{"compound": "Fe7Co", "space_group": "Im-3m", "method": "r2SCAN+rVV10", "total magnetic moment per atom [μB/atom]": 2.52}
{"compound": "Ge2TeSe", "space_group": "R3m", "method": "r2SCAN+rVV10", "total magnetic moment per atom [μB/atom]": 0.00}
{"compound": "AlTe", "space_group": "R3m, rhombohedral", "method": "r2SCAN+D4", "total magnetic moment per atom [μB/atom]": 0.00}
{"compound": "Cs2PdAg2", "space_group": "Immm, orthorhombic", "method": "DFT (r2SCAN)", "total magnetic moment per atom [μB/atom]": 0.00}
{"compound": "MnPt3O6", "space_group": "Cmmm", "method": "r2SCAN+U", "total magnetic moment per atom [μB/atom]": 0.00}
{"compound": "Sr5Sb2O2", "space_group": "Ima2, orthorhombic", "method": "r2SCAN+rVV10", "total magnetic moment per atom [μB/atom]": 0.00}
{"compound": "pre-perovskite PbTiO3", "method": "r2SCAN+rVV10", "total magnetic moment per atom [μB/atom]": 0.00}
{"compound": "Rb4MgF6", "space_group": "R-3c, rhombohedral", "method": "r2SCAN+rVV10", "total magnetic moment per atom [μB/atom]": 0.00}